DFT results

1. rock-salt MgO with 4 Be for Mg in 16 formula units, one quasi-random cell, (001) film at 0% biaxial strain, space group P1, pseudocubic axes a ≤ b: PBEsol on r²SCAN+rVV10 geometries (remark: not checked against measurements) avg. Be Born effective charge (BEC, aa component) 1.85 e, mean Born effective charge Z*$_{bb}$ of Be 1.87 e, ⟨Z*$_{cc}$⟩ of Be 1.82 e, avg. Mg Born effective charge (BEC, aa component) 1.97 e, mean Born effective charge Z*$_{bb}$ of Mg 1.98 e, ⟨Z*$_{cc}$⟩ of Mg 1.98 e